DFT results

Experiment gives Ir3Si4 (Pnma) a density of 11.36 g/cm³ (Rh3Si4 type, powder, X-ray density). At the r²SCAN level, orthorhombic Ir3Si4 (space group Pnma) shows a modulus of rigidity (G) of 109 GPa, a Young's modulus of 279 GPa, a Poisson coefficient of 0.29, a density of 11.3 g/cm^3, a K of 216 GPa and an elastic anisotropy index Aᵁ of 0.22.